* cubic TaKO3: optB88-vdW (remark: doubtful) hole mass (harmonic mean over directions) 1.530 m_e
* ordered Mg0.25Cd0.75F2 [Immm], on the lattice of MgMn3F8: PBE hole mass (harmonic mean over directions) 2.098 m_e
* ordered GeS0.5Se0.5 [Pmn2_1]: r²SCAN hole mass (harmonic mean over directions) 0.300 m_e
* ordered Ge0.125Si0.875 [Amm2], +1% biaxial strain in the (100) plane: optB86b-vdW hole mass (harmonic mean over directions) 0.196 m_e
* In3P2As [Cm]: LDA (remark: doubtful: the gap is so narrow that the bands may be inverted) hole mass (harmonic mean over directions) 0.064 m_e
* ordered Ga0.8Al0.2As [Imm2], -0.75% uniaxial strain along [100]: PBE+D3 hole mass (harmonic mean over directions) 0.097 m_e
* Zn3S2Se [P3m1], +1.5% biaxial strain in the (0001) plane: GLLB-SC hole mass (harmonic mean over directions) 0.433 m_e
* Bi2Ga2Al2Se9 [Pbam]: mBJ hole mass (harmonic mean over directions) 2.246 m_e